Calculated properties

Hf incorporated on the W sublattice (15-fold site) in W5Si3 [C2/c] (1 out of 20) was studied in DFT (PBEsol), where its density of electronic states g(E) within roughly 0.4 eV on either side of the Fermi level equals 0.518 states/eV per atom.
Within HSE06 hybrid DFT, N substituting for O (site 3 of 8) in Y2TaNbO8 [P1] (1 in 24) is found to have a calculated occupied-unoccupied gap of 2.368 eV, a net spin magnetic moment per cell of 1 Bohr magnetons and a largest local magnetic moment (spin contribution) of 0.664 Bohr magnetons.